Simulation summary

Crystal & Symmetry & System & Method & Remark & γ$_{surf}$ [J m-2] \\
\hline
(111) L12 TiPt$_3$ surface & - & 6.8 Å thin film & PET-OMAD-S (machine-learned potential) & - & 1.87 \\
SnSi & I-4m2 & (100) surface, 10.7 Å film & RPBE & doubtful: it includes the strain energy of another functional's geometry & 0.46 \\
(110) CoAu surface & No. 123 & 7.8 Å thin film & PET-OMat-S (machine-learned potential) & - & 1.31 \\
(100) Mo$_2$Ga$_5$ surface & No. 127 & 4.6 Å thin film & DFT-PBE & - & 1.32 \\